First-principles data

r2SCAN+rVV10 gives GeF2 in P212121 a mean Bader charge (Ge) of 1.54 e and a mean Bader charge (F) of -0.77 e.
DFT (r2SCAN) gives Sc₂AuSi₂ in C2/m (remark: metallic, and in good metals electrons carry most of the heat) a bulk over shear modulus of 1.90, a longitudinal sound speed of 5.61 km/s, a transverse sound speed of 3.12 km/s, a mean sound speed of 3.47 km/s, a Debye temperature of 396 K and a minimum lattice thermal conductivity of 0.97 W/(m K).
DFT (r2SCAN) predicts that ThCd₂Pb in P4/mmm has an interband ε2 (3 eV) of 10 and an interband ε2 (5 eV) of 9.5.
DFT (r2SCAN) predicts that Zr3BBi in Cmcm has an elastic constant (C44) of 75.7 GPa, an elastic constant (C55) of 85.5 GPa and an elastic constant (C66) of 93.7 GPa.
r2SCAN+U predicts that SrAg₂CuF₆ in P2₁/c has a site moments (Cu) of 0.81 μB.
DFT (r2SCAN) predicts that LiGdAu₂ in P6₃/mmc has a volume of 20.4 Å³ per atom.
DFT (r2SCAN) gives LaPdAl₆ in P4/mmm an interband ε2 (0.5 eV) of 46, an interband ε2 (0.75 eV) of 36, an interband ε2 (1 eV) of 34, an interband ε2 (1.25 eV) of 32, an interband ε2 (1.5 eV) of 29 and an interband ε2 (2 eV) of 26.
r2SCAN+U predicts that TlNi(CO₃)₂ in R-3 has a distance to the next valence band of its spin of 1.13 eV.